a-InGaZnO4 (cooling rate 270 K/ps), H atom (of a hydroxyl; nearest O at 1.016 and 1.57 Å; its O has Ga at 1.91 Å (which has 3 O), In at 2.31 Å (6 O), In at 2.44 Å (5 O)) at interstitial H (charge -1; as a hydroxyl; nearest metals Ga at 2.3 Å, Ga at 2.6 Å, In at 2.9 Å, Ga at 2.9 Å and Zn at 3.0 Å) by DFT-r2SCAN (remark: such values missed their lab check, which had only other elements; a learned potential made the glass; metals trap two of the electrons, and in HSE06 such forms are almost never as stable as charge +1; includes a lasting rearrangement of the glass) => electric quadrupole coupling constant C_Q of the ²H nucleus 0.165 MHz, asymmetry parameter of the nuclear quadrupole interaction 0.11